r²SCAN+rVV10 gives a surface O atom (bonded to Si, and to Ge of the adsorbate; 0.4 Å below the adsorbate-free surface's top heavy atom) beside the adsorbed product of the step Ge-O-H* + HfCl4 → Ge-O-HfCl3* + HCl (earlier: GeCl4 binds at O-H and loses Cl as HCl, then H2O replaces the grafted group's Cl with OH, releasing HCl (three times)) on silanol-terminated SiO₂ (α-cristobalite, (101) face) with 4.9 single ≡Si–OH sites per nm² (coverage 0.61 per nm²) (remark: the product may have lower forms) a length of the O–Si bond of 1.62 angstrom and a substrate–adsorbate bond distance d(O–Ge) of 1.78 angstrom.